First-principles data

Crystal & Symmetry & System & Method & Remark & Result \\
\hline
(0001) face of beta-Si₃N₄ carrying 6.0 NH₂ sites and 6.0 NH sites per nm² & - & band of the N-H stretch of hydrogen-bonded NH2 bonded to Hf and Si (the lower in wavenumber of 2 such; one mode per cell) at the reacting site after the step N-HfCl3* + NH3 → N-HfCl2(NH2)* + HCl (earlier: HfCl4 binds at N-H and loses Cl as HCl), 1.5 nm² supercell & r²SCAN+rVV10 & such values missed their lab check in r2SCAN+rVV10; the product may have lower forms; rough for a hydrogen-bonded group & Morse-corrected vibrational frequency 3003 cm-1 \\
vapor-phase ligand metathesis of MoO(CH₃)₃Cl with Al(CH₃)₃ giving MoO(CH₃)₄ and Al(CH₃)₂Cl & - & - & CCSD(T)//ωB97X-D3(BJ) & not checked against measurements & reaction enthalpy ΔHr (298 K) 8.2 kJ mol⁻¹ \\
HfSiO₄ & No. 141 & Vac_{O}–Si_{Hf}, charge +2, atom: O with 2 Si at 1.66 to 1.76 Å and 1 Hf at 2.32 Å, 4.3 Å from the defect & HSE06 ΔSCF on r²SCAN geometries & such values missed their lab check & O 1s core-level shift relative to the perfect crystal 1.59 eV \\
reaction Cu(P(CH3)3)(Cp)* → Cu(Cp)* + P(CH3)3* on Al/Cu-terminated θ-CuAl2(101) & - & - & optB88-vdW//rev-vdW-DF2 & the same calculation in rev-vdW-DF2 missed its lab check & ETS relative to the gas-phase reactant -1.30 eV \\
galena (PbS) & - & Pdᵢ & DD-RSH-CAM & - & Pd–S nearest-neighbour bond length for charge 0 2.31 angstrom \\
a 5-atom Fe cluster on Ti(0001) & - & lowest form found, unreacted with the surface & DFT-PBEsol & the same calculation in r2SCAN+rVV10 missed its lab check; includes a change of the slab's own moment; a larger cell may hold a lower, longer shape; rests on an intact structure that is metastable against reacting with the surface; the program warned about an electronic state; the slab's magnetism may be an artefact; its magnetic state differs between methods & fragmentation energy into adsorbed clusters of 3 and 2 atoms 0.46 eV \\
bare W(100) & - & one impact of a neutral 25 eV He atom, incident along the normal, on a line that passes 0.93 Å from W at the top and 1.44 Å from W 1.5 Å below the top, slab at 0 K, depths below the host's highest atom, negative above it & r²SCAN molecular dynamics & one trajectory, not a mean & depth of the incident particle at 0.4 fs -3.37 angstrom; depth of the incident particle at 2.2 fs -2.72 angstrom; depth of the incident particle at 4.1 fs -2.07 angstrom; depth of the incident particle at 6 fs -1.42 angstrom; depth of the incident particle at 8 fs -0.78 angstrom; depth of the incident particle at 10.4 fs -0.25 angstrom \\
reaction Rh(CH2CHCHCH2)(Cp)* → Rh(Cp)* + CH2CHCHCH2* on Rh(100) & - & - & RPBE//rev-vdW-DF2 & it probably has a faster way to split & ETS relative to the gas-phase reactant -0.65 eV \\
clean C54 TiSi₂(001) surface & - & O atom (bonded to C, and to Ti of the surface) of intact adsorbed COS, 0.64 nm⁻² coverage & RPBE ΔSCF on r²SCAN+rVV10 geometries & not checked against measurements; the thin slab distorts; the surface is metastable, as it has a lower form; partly dissociated, with a bond stretched by over 18% & BE(O 1s) + Φ(adsorbate-free surface) − BE(O 1s, O bonded to C in COS gas) -5.77 eV \\
Co & No. 194 & pure shear stress on the (11-20) plane in the [0001] direction & DFT-PBEsol & - & true stress in shear at 1.4% strain 1.58 GPa; true stress in shear at 3.5% strain 3.90 GPa; true stress in shear at 7% strain 7.37 GPa; true stress in shear at 10.5% strain 10.0 GPa \\
bare Cu(110) & - & ordered monolayer of the carboxylic acid C5H10O2 (R-COOH → RCOO* + ½ H2, R = butyl), 3.72 molecules per nm², 1 per cell & optB88-vdW on rev-vdW-DF2 geometries & not checked against measurements; a thicker slab binds a little more weakly & energy of reaction per attached molecule starting from the unfunctionalised substrate and the gas (negative if downhill) -1.61 eV \\
α-cristobalite SiO₂(101) with a single-silanol density of 4.9 nm⁻² & - & band of the torsion of OH bonded to Si (one mode per cell) at the reacting site after the step O-H* + HfI4 → O-HfI3* + HI, 1.6 nm² supercell & r²SCAN+rVV10 & such values missed their lab check in r2SCAN+rVV10; the product may have lower forms & harmonic vibrational frequency 461 cm-1; harmonic wavenumber with deuterium substituted for hydrogen 329 cm-1 \\
a-In-Ga-O (cation ratio In:Ga = 1:5) & - & O atom (bonded to 3 Ga; 2.53 Å from the defect) at an O vacancy holding one H (charge -1; as H on metal; the missing O was bonded to 3 Ga; nearest metals Ga at 1.4 Å, Ga at 1.9 Å, Ga at 2.0 Å, Ga at 3.2 Å and Ga at 3.5 Å) & DFT-r2SCAN & not checked against measurements; a learned potential made the glass; metals trap two of the electrons, and in HSE06 such forms are almost never as stable as charge +1; without the cell's charged background, about 0.2 eV higher per unit of positive charge; with the core hole its sign may differ & initial-state O 1s core-level binding energy shift relative to the O average in the defect-free film 0.14 eV; initial-state O 1s core-level shift (CLS) from the same atom's binding energy in the pristine structure 0.28 eV \\
AlN & No. 186 & primary knock-on aluminum atom, wurtzite, knock-on atom bonded to 4 N, 192-atom cell, 0 K, recoil along [-0.52 1 -0.48 0.13] (41° from a bond direction), path passing 0.4 Å from the Al atom 3.1 Å ahead, one 61.6 eV trajectory & r²SCAN molecular dynamics & - & PKA displacement magnitude Δr(t = 3.22 fs) 0.67 angstrom; PKA displacement magnitude Δr(t = 4.86 fs) 0.99 angstrom; PKA displacement magnitude Δr(t = 7.16 fs) 1.41 angstrom; PKA displacement magnitude Δr(t = 10.94 fs) 2.01 angstrom; PKA displacement magnitude Δr(t = 16.42 fs) 2.60 angstrom; PKA displacement magnitude Δr(t = 24.14 fs) 3.02 angstrom \\
4H-SiC & P63mc & Al on Si's site next to vanadium (V, which isn't a vacancy) on Si's site, 4H polytype, charge -1, spin 1/2, on the hexagonal site of Si and the quasi-cubic site of Si, about Cs symmetry, nucleus: Al with 4 C at 1.97 to 2.00 Å, part of the defect, 3.09 Å from the atom with the most spin & PBEsol on HSE06 geometries & - & ²⁷Al quadrupolar coupling constant 3.42 MHz; net spin within the atom's Voronoi cell -0.002 electrons \\
aqueous cleavage of the Si-Si bond of SiF-Si at a corner of a ten-atom cage cut from silicon and capped with H, as on a (111) face (a cluster model of silicon) by HF with H3O⁺ & - & 3 additional explicit water molecules, 1 M preassociated etchant, associative pathway & LC-ωPBE-D3(BJ)/SMD//B3LYP-D4 & this method missed its lab check & reactant-complex free energy at 25 °C, referenced to the free reactants 30.2 kJ mol⁻¹; activation free energy ΔG‡ from the isolated reactants to TS1 at 25 °C (H transfer with formation of the Si-F bond) 87.6 kJ mol⁻¹; relative Gibbs energy of the intermediate adduct (25 °C, separated reactants taken as zero) 85.1 kJ mol⁻¹; ΔG(separated reactants → TS2) at 25 °C (H transfer with Si–Si bond breaking) 144.2 kJ mol⁻¹; free energy of the product complex with respect to the isolated reactants at 25 °C -43.4 kJ mol⁻¹ \\
aqueous cleavage of the Si-O bond of Si(CH₂CH₂CF₃)(OH)₂-OSiH₃ (a cluster model of a low-k film or a silane's monolayer) by water (helped by H₃PO₄) & - & 3 additional explicit water molecules, 1 M etchant, associative mechanism & ωB97M-V/C-PCM//B3LYP-D4 & this method missed its lab check & reactant-complex free energy at 25 °C, referenced to the free reactants 34.7 kJ mol⁻¹; relative free energy ΔG of the adduct IM1 at 25 °C (separated reactants taken as zero) 77.1 kJ mol⁻¹; Gibbs energy ΔG of the 2nd intermediate (addition complex) relative to the infinitely separated reactants at 25 °C 99.2 kJ mol⁻¹; Gibbs free energy of TS3 (Si-O bond cleavage and H transfer) relative to the separated reactants at 25 °C 103.9 kJ mol⁻¹; free energy of the product complex with respect to the isolated reactants at 25 °C 58.4 kJ mol⁻¹ \\
anatase TiO₂ & No. 141 & Ni_{Ti}, μ_tot(q = 0) = 0 μB, μ_tot(q = -1) = 1 μB & DD-r²SCAN & the same atoms are lower as another defect; such values missed their lab check & vertical transition energy for radiative electron capture, initial charge state 0 1.76 eV; Franck-Condon photoionization energy for electron release from charge -1 3.66 eV \\
a-In–Ga–Zn–O with cation ratio In:Ga:Zn = 5:1:3 & - & In atom (bonded to 5 O at 2.08 to 2.21 Å), melt-quench model no. 5, without defects & DFT-r2SCAN & such values missed their lab check, which had only other elements; a learned potential made the glass & nuclear quadrupole interaction constant C_Q(¹¹⁵In) 258 MHz; quadrupolar asymmetry 0.60 \\
gas-phase oxidative addition of CH₃OH to Rh(CH₂CHCH₂)(CO) to form RhH(CH₂CHCH₂)(CH₃O)(CO) & - & - & PW6B95-D3(BJ)//ωB97X-D3(BJ) & the same calculation in ωB97M-V missed its lab check on activation energies & ΔH‡(298 K) relative to separated reactants on the singlet surface 50.2 kJ mol⁻¹ \\
amorphous InGaZnO₄ surface with 6.9 OH groups per nm² & - & band of the O-H stretch of hydrogen-bonded OH bonded to Al and In (one mode per cell) at the reacting site before the step O-AlCl2* + H2O → O-AlCl(OH)* + HCl (earlier: AlCl3 monomer binds at O-H and loses Cl as HCl), 1.2 nm² supercell & r²SCAN+rVV10 & one small patch, and a learned potential made the glass & bond length averaged over the stretching bonds 0.999 angstrom; longitudinal Cartesian force constant between the bonded atoms 32.6 eV/Å²; H···O H-bond distance 1.63 angstrom \\
β-Ga2O3 & C2/m & F on O's site next to Li on Ga's site, charge 0, spin 1/2, on the Ga site with 4 O at a mean 1.84 Å and the O site with 3 Ga at a mean 1.91 Å, about C1 symmetry, nucleus: Li with 3 O at 1.82 to 1.95 Å and 1 F at 1.93 Å, part of the defect, 1.95 Å from the atom with the most spin & DFT-HSE06 & - & isotropic HFCC of ⁷Li -2.91 MHz; anisotropic ⁷Li hyperfine constant b (A∥ = a + 2b) 2.88 MHz; CQ(⁷Li) 0.18 MHz; net spin within the atom's Voronoi cell -0.003 electrons; integrated p spin density inside the atomic PAW sphere -0.001 electrons \\
cubic diamond (C) & - & Pt_{C}, defect charge +1, spin magnetic moment 1 μB & r²SCAN + T-matrix & not checked against measurements; leaves out scattering by the defect's spin or reorientation; rough, as its electronic state depends on the k-points; the force constants are rough & lowest-lying phonon scattering resonance frequency, phase-shift derived, sharp or broad 3.9 THz \\
COOH on the (0001) surface of ruthenium precovered with 9.8 oxygen atoms per nm² & - & 1.02 nm² surface supercell & rev-vdW-DF2 & - & d(O_ads–Ru_surf), shortest 2.13 angstrom; d(C_ads–Ru_surf), shortest 2.05 angstrom; longest O-C bond length in the adsorbate 1.32 angstrom; d(O–H) in the adsorbate 0.98 angstrom \\
gas-phase oxidative addition Cu(hfac) + SiH2Cl2 → CuH(SiHCl2)(hfac) & - & hfac: hexafluoroacetylacetonate & r²SCAN-D4//ωB97X-D3(BJ) & the same calculation in ωB97M-V missed its lab check on transition metals' reaction enthalpies; a species has a lower, rearranged form; a species is a high-lying triplet, not what would really form & reaction enthalpy ΔHr (298 K) 140.1 kJ mol⁻¹ \\
Si(110), with one H on each top Si atom & - & etch step (*Si)Si(OH)3 + H2O2(g) → *Si(OH) + Si(OH)4(g) (H2O2 breaking the last Si-Si back bond; once the site has reacted with 2 H2O), 1.25 nm² cell & r²SCAN+rVV10 & may include the relief of strain in an etched pit & change in supercell dipole along the outward surface normal, from the pre-reaction surface to the post-reaction surface free of gaseous products -0.03 e Å \\
a-In-Ga-O (cation ratio In:Ga = 3:1) & - & O atom (of a hydroxyl; neighbours In at 2.24 Å (which has 6 O), In at 2.28 Å (5 O), In at 2.33 Å (6 O); H at 1.004 Å; 1.0 Å from the defect) at interstitial H (charge +1; as a hydroxyl; nearest metals In at 2.6 Å, In at 2.6 Å, In at 2.6 Å, In at 2.8 Å and In at 3.2 Å), smeared by 1 eV, energy axis anchored to the peak position measured for ZnO & r²SCAN with half a core hole & such values missed their lab check; a learned potential made the glass; includes a lasting rearrangement of the glass & onset energy of the oxygen K-edge NEXAFS spectrum at the 0.25 Mb level 532.78 eV; absorption-weighted mean photon energy ⟨E⟩ at the O K edge from 528 to 548 eV 539.91 eV; 1st peak energy in O K-XANES (of 3 peaks) 534.0 eV; absorption peak position E_peak at the O K edge (peak 2 of 3) 540.1 eV; energy position of peak 3 of 3 in the O K-edge absorption spectrum 541.6 eV \\
corundum (Al₂O₃) & - & Te_{O}, μ_tot(q = +4) = 0 μB, μ_tot(q = +3) = 1 μB & DD-r²SCAN & it has rearranged away from the named sites; one charge is never the lowest (negative U); an unsure charge correction; such values missed their lab check & E(q = +4, Req of q = +3) − E(q = +4, Req of q = +4) 1.66 eV; dimensionless Huang–Rhys coupling constant S for the defect relaxing in charge state +4 from its charge +3 geometry 40; ħω_eff, charge state q = +4, along the +4/+3 configuration coordinate 35 meV; E(q = +3, Req of q = +4) − E(q = +3, Req of q = +3) 1.70 eV; dimensionless Huang–Rhys coupling constant S for the defect relaxing in charge state +3 from its charge +4 geometry 41; ħω_eff, charge state q = +3, along the +4/+3 configuration coordinate 35 meV \\
polar orthorhombic (Pca21) ZrO₂ with Zn on 3.12% of the cation sites and compensating vacancies on 1.56% of the O sites & - & 0% biaxial strain relative to the polar phase's (111) plane, lowest-energy orientation for this phase, one Zr₃₁ZnO₆₃ SQS cell & HSE06 on r²SCAN+rVV10 geometries & not checked against measurements & offset of the highest occupied level from that of the polar Pca2_1 film, aligned at the anions 0.00 eV; conduction-band offset relative to the polar Pca21 film (anion-aligned) 0.00 eV \\
the reaction Mo(N(CH3)2)4* → Mo(N(CH3)2)3* + N(CH3)2* on Si-terminated tetragonal MoSi2(112) precovered with 4.8 H per nm² & - & 1.65 nm² cell & rev-vdW-DF2 & the saddle has no imaginary mode on a rigid slab; the surface itself rearranges & length of the breaking Mo-N bond in the transition state 4.01 angstrom; net QTAIM charge on the adsorbate in the transition state -0.63 e; ZPE correction to the forward barrier -0.07 eV \\
a-In-Zn-O (cation ratio In:Zn = 1:5) & - & interstitial H (charge 0; as H on metal; nearest metals Zn at 1.7 Å, Zn at 1.7 Å, In at 2.8 Å, Zn at 3.0 Å and In at 3.0 Å) & DFT-HSE06 & not checked against measurements; a learned potential made the glass; the structure isn't a minimum in HSE06 & ½[ε(q+1/q) − ε(q/q−1)], positive if this form is never stable, counting only the hydride at -1 2.94 eV \\
reaction SiH3CH3* → CH3* + SiH3* on Si-terminated PtSi(011) (axes b < a < c) precovered with 3.8 CH3 per nm² & - & 1.58 nm² surface supercell & rev-vdW-DF2 & - & length of the breaking C-Si bond in the transition state 2.26 angstrom; imaginary frequency of the transition state (magnitude, rigid slab) 287 cm-1; net QTAIM charge on the adsorbate in the transition state -0.10 e; ZPE correction to the forward barrier -0.05 eV \\